DFT-r2SCAN run on La3BiO2S4 (P21/m), temperature: 300, carriers: electrons, doping: 19 finished: mobility of electrons at 300 K by AMSET along the second-best axis = 8 cm²/(V s), share of polar phonons in the pure crystal's scattering of electrons at 300 K = 95 %, rate at which polar phonons scatter electrons in the pure crystal at 300 K = 88.9 per ps, mobility with 10¹⁹ electrons per cm³ at 300 K by AMSET = 11 cm²/(V s), conductivity with 10¹⁹ electrons per cm³ at 300 K by AMSET = 18 S/cm, peak power factor with electrons at 300 K by AMSET along the best axis = 34.5 μW/(cm K²)